{"formula": "Al(OiPr)3 adsorbed on bare Cu(111)", "case": "undissociated, 0.67 molecules/nm²", "xc": "rev-vdW-DF2", "shortest bond length between an Al atom of the adsorbate and an Cu atom of the surface [angstrom]": 2.42}